Computed values

B3LYP-D4/C-PCM run on second transition state in the aqueous cleavage of the Si-O bond of Si(OH)3-OSiH3 (a cluster model of SiO2) by NH2OH (by its O), 3 further explicit waters, etchant at 1 mol/L, associative path; at this point: H transfer finished: Si–O distance to the leaving group = 1.858 Å, imaginary frequency (absolute value) = 387 cm⁻¹
B3LYP-D4/C-PCM run on first intermediate in the aqueous cleavage of the Si-O bond of SiF3-OB(OH)2 (a cluster model of borosilicate glass) by F⁻, 3 further explicit waters, etchant at 1 mol/L, associative path; at this point: adduct finished: Si–O distance to the leaving group = 1.642 Å
B3LYP-D4/C-PCM run on third transition state in the aqueous cleavage of the Si-O bond of Si(NHSiH3)(OSiH3)(OH)-OSiH3 (a cluster model of silicon oxynitride) by water (helped by H3PO4), 3 further explicit waters, etchant at 1 mol/L, associative path; at this point: 2 H transfers finished: Si–O distance to the leaving group = 1.876 Å, imaginary frequency (absolute value) = 648 cm⁻¹
B3LYP-D4/C-PCM run on first intermediate in the aqueous cleavage of the Si-O bond of Si(OPO(OH)2)(OSiH3)2-OSiH3 (a cluster model of SiO2) by water, 3 further explicit waters, in pure water, associative path; at this point: adduct finished: Si–O distance to the leaving group = 1.719 Å
ωB97X-D3(BJ) run on gas-phase reaction Si(CH3)2(N(CH3)2)2 + Si(OH)(NH2)3 → Si(CH3)2(N(CH3)2)(OSi(NH2)3) + HN(CH3)2, second reactant: a molecular model of a silanol on nitride; surface modeled: silicon nitride finished: r_Si–O (new bond in product 1) = 1.64 Å, Si–O Mayer bond order in the first product (new bond) = 1.13, Hirshfeld charge of the reaction-site Si atom in the first product = 0.47 e, length of the new hydrogen–nitrogen bond in the second reaction product = 1.01 Å, Mayer bond order of the second product's new hydrogen–nitrogen bond = 0.98
B3LYP-D4/C-PCM run on third transition state in the aqueous cleavage of the Si-O bond of Si(OH)2-O in the ring Si(OH)2O(SiH2O)2 (a cluster model of strained SiO2) by HF with H3O⁺, 3 further explicit waters, etchant at 1 mol/L, its parts already together, associative path; at this point: Si-O breaks finished: Si–O distance to the leaving group = 2.177 Å, imaginary frequency (absolute value) = 92 cm⁻¹
B3LYP-D4/C-PCM run on third intermediate in the aqueous cleavage of the Si-O bond of Si(OH)F2-OSi(OH)3 (a cluster model of SiO2) by HF2⁻, 3 further explicit waters, etchant at 1 mol/L, associative path; at this point: adduct finished: Si–O distance to the leaving group = 2.020 Å
B3LYP-D4/C-PCM run on TS2 (aqueous Si–O cleavage by HF2⁻, Si(OH)3-OSi(OH)3 cluster model of SiO2), 3 further explicit waters, etchant at 1 mol/L, associative path; at this point: H transfer finished: Si–O distance to the leaving group = 1.894 Å, imaginary frequency (absolute value) = 103 cm⁻¹
B3LYP-D4/C-PCM run on the second transition state in the aqueous cleavage of the Si-O bond of Si(OH)2F-OSiH3 (a cluster model of SiO2) by H3PO4 with H3O⁺, 3 further explicit waters, etchant at 1 mol/L, its parts already together, associative path; at this point: 2 H transfers finished: Si–O distance to the leaving group = 1.822 Å, imaginary frequency (absolute value) = 742 cm⁻¹
B3LYP-D4/C-PCM run on first intermediate on the reaction path for Si–O cleavage by HF2⁻(aq) in SiO2 modeled as the Si(OH)F2-OSi(OH)3 cluster, 3 further explicit waters, etchant at 1 mol/L, associative path; at this point: adduct finished: Si–O distance to the leaving group = 1.652 Å
B3LYP-D4/C-PCM run on second transition state in the aqueous cleavage of the Si-O bond of Si(OH)3-OC2H5 (a cluster model of deposited SiO2) by F⁻, 3 further explicit waters, etchant at 1 mol/L, associative path; at this point: Si-O breaks and 2 H transfers finished: Si–O distance to the leaving group = 2.184 Å, imaginary frequency (absolute value) = 134 cm⁻¹
B3LYP-D4/C-PCM run on first transition state in the aqueous cleavage of the Si-O bond of Si(OH)3-OAl(OH)2(H2O) (a cluster model of a silicate of Al) by HF with H3O⁺, 3 further explicit waters, etchant at 1 mol/L, its parts already together, associative path; at this point: Si-F forms finished: Si–O distance to the leaving group = 1.610 Å, imaginary frequency (absolute value) = 176 cm⁻¹, internuclear distance of the nascent Si–F bond = 2.168 Å, ∠(incoming group···central atom–leaving group) = 85 degrees
B3LYP-D4/C-PCM run on the first intermediate in the aqueous cleavage of the Si-O bond of Si(OH)2-O in the ring Si(OH)2O(SiH2O)2 (a cluster model of strained SiO2) by HF with H3O⁺, 3 further explicit waters, etchant at 1 mol/L, its parts already together, associative path; at this point: adduct finished: Si–O distance to the leaving group = 1.779 Å, internuclear separation R(Si–F) of the new bond = 1.719 Å, new bond–leaving group bond angle = 174 degrees
B3LYP-D4/C-PCM run on second transition state in the aqueous cleavage of the Si-O bond of Si(CH2SiH3)(OH)2-OSiH3 (a cluster model of a low-k film or a silane's monolayer) by acid hydrolysis with H3O⁺, 3 further explicit waters, etchant at 1 mol/L, associative path; at this point: Si-O breaks and H transfer finished: Si–O distance to the leaving group = 2.058 Å, imaginary frequency (absolute value) = 447 cm⁻¹
B3LYP-D4/C-PCM run on fourth transition state in the aqueous cleavage of the Si-O bond of SiF3-OSi(OH)3 (a cluster model of SiO2) by water (helped by H2SO4), 3 further explicit waters, etchant at 1 mol/L, its parts already together, associative path; at this point: Si-O breaks (remark: the vibrations don't confirm a saddle) finished: Si–O distance to the leaving group = 2.758 Å, imaginary frequency (absolute value) = 30 cm⁻¹
B3LYP-D4/C-PCM run on fourth intermediate in the aqueous cleavage of the Si-O bond of Si(NH2)2(OH)-OSiH3 (a cluster model of silicon oxynitride) by acid hydrolysis with H3O⁺, 3 further explicit waters, etchant at 1 mol/L, associative path; at this point: adduct finished: Si–O distance to the leaving group = 1.711 Å